First-principles data

| formula | space group | system | theory | result |
|---|---|---|---|---|
| Ga3 In1 P2 Sb2 | C2 | - | DFT (PBEsol) | formation energy -0.2 eV per atom |
| Ba1 Ge1 Ni1 Sn2 | I4mm | with the lattice vectors of SrNiSn₂Ge | DFT (r2SCAN) | density of states within about 0.2 eV of the Fermi level 0.323 states/eV per atom; Drude plasma energy (mean over directions) 4.003 eV; Drude plasma energy (in the basal plane) 4.223 eV; Drude plasma energy (along c) 3.520 eV; resistivity times mean free path, ρλ (mean over directions) 20.71 10⁻¹⁶ Ω m²; resistivity times mean free path, ρλ (in the basal plane) 19.00 10⁻¹⁶ Ω m² |